Formula  Space group  Case  Method  Remark  Result
rhombohedral Ga2Al5As4Sb3  R3m, No. 160  neutral missing Al atom (site 4 of 5), supercell of 42 atoms  TASK  doubtful: the moment doesn't fit the electron count, so bands are partly filled on this k-mesh  total magnetic moment per cell 2.061 Bohr magnetons; maximum site-projected spin moment 0.290 Bohr magnetons
tetragonal CuAu5Sn4  I4, No. 79  -  N12  doubtful: it includes the strain energy of another functional's geometry  enthalpy of formation -0.1 eV per atom
orthorhombic CaAg2SiSe4  I222, No. 23  -  DFT (r2SCAN)  -  electron effective mass 0.22 m0
tetragonal TiAgAl2  P4mm, No. 99  -  DFT (PBEsol)  -  stiffness matrix element C13 103.2 GPa; stiffness matrix element C33 108.8 GPa; stiffness matrix element C44 81.31 GPa; Poisson's ratio (Voigt–Reuss–Hill average) 0.359; isotropic aggregate VP 5.312 km s⁻¹; S-wave velocity of the polycrystalline material 2.493 km s⁻¹
tetragonal Pt4AuCu  P4/mmm, No. 123  (101) face, film 10.7 angstroms in thickness  vdW-DF3-opt1  doubtful: it includes the strain energy of another functional's geometry  surface energy σ 1.9 J/m²
BiN9  P-1  C substituting for N (site 1 of 9), 1 in 36  rVV10  -  calculated largest Eg near the Fermi energy 1.372 eV; calculated gap between the highest occupied and lowest unoccupied levels 0.505 eV
monoclinic tungsten monoboride (WB)  C2/c, No. 15  F at the B position, site fraction 1/14  PET-MAD-S 1.6 (machine-learned potential)  -  substitution energy E_sub 1.7 eV
monoclinic Ta2Nb4As3P3  Cm, No. 8  W at the Nb position (site 1 of 4), site fraction 1/12  rev-vdW-DF2  doubtful: it includes the strain energy of another functional's geometry  substitution energy E_sub 1.3 eV